DFT results

We ran r2SCAN on Ta₃W (P4/mmm, #123) and found that its bulk modulus is 224 GPa.

When Y₂BeAl₂O₇ (P4̄2₁m, #113) is calculated with r2SCAN, the bulk modulus is 144 GPa.